DFT results

## Be3 Se4 Zn1 [P-43m, No. 215], Li at the Be position
r2SCAN with HSE06 band edges results
transition level above valence band (0/-1): 0.19 eV
transition level below conduction band (0/-1): 3.37 eV

## Cd2 Se3 Zn1 [Imm2, No. 44], H in an interstitial position
HSE results
remark: further charges may be stable
transition level above valence band (+1/-1): 1.68 eV
transition level below conduction band (+1/-1): 0.03 eV

## B1 Ca3 N3 [P4/mmm, No. 123], B on the N site, on the 2g position, fractional coordinates 0, 0, 0.33
r2SCAN with HSE06 band edges results
remark: further charges may be stable
transition level above valence band (-1/-2): 0.73 eV
transition level below conduction band (-1/-2): 0.59 eV

## Ag2GaAlO4 [P-3m1], interstitial H
HSE results
transition level above valence band (+1/0): 2.37 eV
transition level below conduction band (+1/0): 0.06 eV

## Al4 In1 Sb5 [Imm2, No. 44], Mg at the In position
DD-RSH-CAM results
transition level above valence band (0/-1): 0.03 eV
transition level below conduction band (0/-1): 1.59 eV

## F1 P1 Sr1 Zn1 [P4/nmm, No. 129], Pr at the Sr position
r2SCAN with HSE06 band edges results
remark: further charges may be stable; 4f levels left out
transition level above valence band (+1/0): 1.70 eV
transition level below conduction band (+1/0): 0.02 eV

## Sr2InNbO6 [P21/c], O vacancy, site 4e at 0.26 0.73 0.46
r2SCAN with HSE06 band edges results
transition level above valence band (+2/+1): 3.18 eV
transition level below conduction band (+2/+1): 2.10 eV
transition level above valence band (+1/0): 3.19 eV
transition level below conduction band (+1/0): 2.09 eV
transition level above valence band (0/-1): 4.51 eV
transition level below conduction band (0/-1): 0.77 eV

## orthorhombic LaGaO3 [Pnma], Ga vacancy
HSE results
remark: further charges may be stable
transition level above valence band (+3/+2): 0.46 eV
transition level below conduction band (+3/+2): 4.96 eV
transition level above valence band (+2/+1): 0.63 eV
transition level below conduction band (+2/+1): 4.79 eV
transition level above valence band (+1/-3): 1.30 eV
transition level below conduction band (+1/-3): 4.11 eV